Simulation summary

compound; space group; case; functional; remark; ⁶⁷Zn HFC tensor eigenvalue of least magnitude [MHz]; principal component of A(⁶⁷Zn) with the second-largest absolute value [MHz]; ⁶⁷Zn HFC tensor eigenvalue of greatest magnitude [MHz]
tetragonal rutile SnO2; -; Zn–Nb complex (ZnSn–NbSn), charge 0, spin 1/2, about Cs symmetry, nucleus: Zn with 5 O at 2.00 to 2.27 Å, part of the defect, 2.27 Å from the atom with the most spin; DFT-HSE06; the isotropic part lacks core polarization; -4.68; -5.04; -5.42
wurtzite ZnO; P63mc; Cu on Zn's site next to Na on Zn's site, charge 0, spin 1, about Cs symmetry, nucleus: Zn with 4 O at 1.96 to 1.97 Å, 3.25 Å from the atom with the most spin, mean of 2 alike; DFT-HSE06; the isotropic part lacks core polarization; -2.90; -3.86; -4.76
α-Al2O3; R-3c; Zn–C complex (ZnAl–CAl), charge +2, spin 1, about C1 symmetry, nucleus: Zn with 5 O at 1.92 to 2.12 Å, part of the defect, 1.96 Å from the atom with the most spin; DFT-HSE06; the isotropic part lacks core polarization; -5.31; -9.91; -11.0